rev-vdW-DF2 run on SiO2(101) (α-cristobalite, 4.9 single silanols/nm²), band of the symmetric N-C stretch of CH3 bonded to N (3 modes per cell) at the reacting site after the step Hf-O-H* + Hf(NMe2)4 → Hf-O-Hf(NMe2)3* + HNMe2 (earlier: HfCl4 binds at O-H and loses Cl as HCl, then H2O replaces the grafted group's Cl with OH, releasing HCl (three times)), cell area 1.6 nm² (remark: not checked against measurements; the product may have lower forms) finished: I_IR per cell (E ⊥ surface) = 120 km/mol